Simulation summary

When H2 adsorbed on TiN(111), with a full layer of O in the places of the next N, and H on one O in three, carrying the product of O-H* + Ru(tmm)(CO)3 → O-Ru(CO)3(tmm·H)* (0.93 nm² cell) is calculated with r2SCAN+rVV10 (remark: the precursor's own reaction is doubtful; the reference surface relaxed to a lower form), the shortest H–O distance between the molecule and the surface (H in the molecule, O in the surface) is 2.43 Å and the net Bader charge on the adsorbed molecule is 0.00 e.